Computed values

With PET-OMAD-S (machine-learned potential), we obtain for C49 ZrSi2 (biaxially strained by +3.6% in the (001) plane, cell otherwise fixed) a strain energy per atom of 33.54 meV per atom and a mean biaxial stress (tension positive) of 8.532 GPa.

With PET-MAD-S 1.6 (machine-learned potential), we obtain for rhombohedral perovskite LaAlO3 (-1% (0001) biaxial strain) a strain energy per atom of 3.028 meV per atom and a mean biaxial stress (tension positive) of -4.544 GPa.

With PET-OMat-S+D3(BJ) (machine-learned potential), we obtain for ZrNCl (R-3m) (-1.5% biaxial strain in the (0001) plane) a strain energy per atom of 6.121 meV per atom and a mean biaxial stress (tension positive) of -3.916 GPa.

Calculations on B6N5P (Cm) (+1% biaxial strain in the (010) plane) with GFN1-xTB (tight binding) yield a strain energy per atom of 3.453 meV per atom and a mean biaxial stress (tension positive) of 7.905 GPa.

With DFT-r2SCAN, we obtain for Ba2SnTiO6 (No. 38) (+1.5% strain applied along the [001] axis) a strain energy per atom of 1.885 meV per atom and a uniaxial normal stress (compression negative) of 2.927 GPa.

Calculations on In3Al3As2Sb4 (No. 8) (+0.75% strain applied along the [001] axis) with DFT-PBE yield a strain energy per atom of 0.359 meV per atom and a uniaxial normal stress (compression negative) of 0.497 GPa.

With DFT-PBE, we obtain for InAlP2 (No. 115) (-1% (001) biaxial strain) a strain energy per atom of 1.572 meV per atom and a mean biaxial stress (tension positive) of -1.078 GPa.

With SevenNet-l3i5+D3(BJ) (machine-learned potential), we obtain for NaBiTi2O6 (No. 99) (+1% (001) biaxial strain) a strain energy per atom of 0.931 meV per atom and a mean biaxial stress (tension positive) of 1.283 GPa.

Calculations on ZrSiO4 (No. 141) (+1.5% (100) biaxial strain) with rigid-ion Morse (force field) yield a strain energy per atom of 8.222 meV per atom and a mean biaxial stress (tension positive) of 7.712 GPa.

With GFN1-xTB (tight binding), we obtain for In5PAs4 (No. 82) (-3% strain applied along the [100] axis) a strain energy per atom of 2.452 meV per atom and a uniaxial normal stress (compression negative) of -0.926 GPa.

Calculations on RbCuAlN2 (No. 115) (biaxially strained by +1.5% in the (001) plane, cell otherwise fixed) with PET-OMat-S (machine-learned potential) yield a strain energy per atom of 3.696 meV per atom and a mean biaxial stress (tension positive) of 2.267 GPa.

Calculations on KPd2O3 (No. 166) (+0.5% (0001) biaxial strain) with PET-OMat-S (machine-learned potential) yield a strain energy per atom of 0.413 meV per atom and a mean biaxial stress (tension positive) of 0.757 GPa.

With DFT-PBEsol, we obtain for PbCd5S2Se4 (No. 8) (uniaxially strained by +1.5% along [010], zero transverse strain) a strain energy per atom of 1.133 meV per atom and a uniaxial normal stress (compression negative) of 1.054 GPa.

Calculations on PtCu2Al3 (P4/mmm) (+3.38% shear strain between [001] and [100]) with MACE-MPA-0 (machine-learned potential) yield a strain energy per atom of 3.786 meV per atom and a tangential stress of 2.611 GPa.

Calculations on Li2ZnSnS4 (No. 121) (-0.75% strain applied along the [100] axis) with DFT-r2SCAN yield a strain energy per atom of 0.114 meV per atom and a uniaxial normal stress (compression negative) of -0.208 GPa.

With DFT (LDA), we obtain for RbBr (No. 221) (+2% (001) biaxial strain) a strain energy per atom of 3.771 meV per atom and a mean biaxial stress (tension positive) of 0.944 GPa.

Calculations on Ga2AlP3 (No. 156) (-1.2% (0001) biaxial strain) with DFT-PBEsol yield a strain energy per atom of 3.600 meV per atom and a mean biaxial stress (tension positive) of -2.421 GPa.

Calculations on HfZr3O8 (No. 115) (+1.2% strain applied along the [001] axis) with PET-OMat-S (machine-learned potential) yield a strain energy per atom of 1.221 meV per atom and a uniaxial normal stress (compression negative) of 2.798 GPa.

With PET-OMAD-S (machine-learned potential), we obtain for BaSrHf2O6 (No. 121) (-1% (110) biaxial strain) a strain energy per atom of 3.287 meV per atom and a mean biaxial stress (tension positive) of -3.854 GPa.

Calculations on In6GaAlN8 (No. 156) (-4.5% strain applied along the [0001] axis) with GFN1-xTB (tight binding) yield a strain energy per atom of 11.90 meV per atom and a uniaxial normal stress (compression negative) of -5.126 GPa.

Calculations on TaNb3N4 (No. 187) (+0.5% (10-10) biaxial strain) with MACE-MPA-0 (machine-learned potential) yield a strain energy per atom of 1.107 meV per atom and a mean biaxial stress (tension positive) of 3.241 GPa.

Calculations on AlN (No. 216) (+1.5% (111) biaxial strain) with DFT-PBE yield a strain energy per atom of 6.982 meV per atom and a mean biaxial stress (tension positive) of 6.805 GPa.

Calculations on wurtzite GaP (P63mc) (+0.8% uniaxial strain along [11-20]) with GFN1-xTB (tight binding) yield a strain energy per atom of 0.459 meV per atom and a uniaxial normal stress (compression negative) of 0.821 GPa.

With PET-OMat-S (machine-learned potential), we obtain for Fe2Pt2PdNi3 (Pmm2) (-4.5% uniaxial strain along [001], other dimensions held) a strain energy per atom of 13.92 meV per atom and a uniaxial normal stress (compression negative) of -9.308 GPa.

With SevenNet-l3i5 (machine-learned potential), we obtain for B1 InSb (+0.5% (001) biaxial strain) a strain energy per atom of 0.453 meV per atom and a mean biaxial stress (tension positive) of 0.497 GPa.

With MACE-MPA-0+D3(BJ) (machine-learned potential), we obtain for MgTiO3 (No. 12) (+1% (001) biaxial strain) a strain energy per atom of 1.894 meV per atom and a mean biaxial stress (tension positive) of 2.725 GPa.

With PET-MAD-S 1.6 (machine-learned potential), we obtain for a sheet of Tl4O3 (-2% biaxial strain in its plane) a strain energy per atom of 2.107 meV per atom and an avg. in-plane σ2D (tension > 0) of -1.063 N/m.

Calculations on a freestanding sheet of InScSTe2 (biaxially strained in plane by -2%) with PET-OMat-S (machine-learned potential) yield a strain energy per atom of 5.838 meV per atom and an avg. in-plane σ2D (tension > 0) of -1.621 N/m.

With GFN1-xTB (tight binding), we obtain for Ga4PAs3 (No. 38) (-1.5% (001) biaxial strain) a strain energy per atom of 3.058 meV per atom and a mean biaxial stress (tension positive) of -1.410 GPa.

With PET-MAD-S 1.6 (machine-learned potential), we obtain for Ta3Ge4Si2 (No. 21) (-1% strain applied along the [001] axis) a strain energy per atom of 1.695 meV per atom and a uniaxial normal stress (compression negative) of -3.546 GPa.

With PET-MAD-S 1.6+D3(BJ) (machine-learned potential), we obtain for Cd2SeTe (No. 160) (-2% (0001) biaxial strain) a strain energy per atom of 6.033 meV per atom and a mean biaxial stress (tension positive) of -1.556 GPa.

Calculations on CsCl-type CsBr (-2.4% (110) biaxial strain) with DFT (LDA) yield a strain energy per atom of 6.341 meV per atom and a mean biaxial stress (tension positive) of -1.262 GPa.